First-principles data

formula, symmetry, theory, result
NbMnCl6, C2/c, r²SCAN+U+rVV10, spontaneous magnetization 0.23 T
IrFe5Ti6, Immm, r²SCAN, spontaneous magnetization 0.093 T; spin polarisation at the Fermi level 34 %
CoFe5(PO4)6, R3, r²SCAN+U, spontaneous magnetization 0.027 T
Y8RuGa2, C2/m, r²SCAN, spontaneous magnetization 0.049 T; spin polarisation at the Fermi level 14 %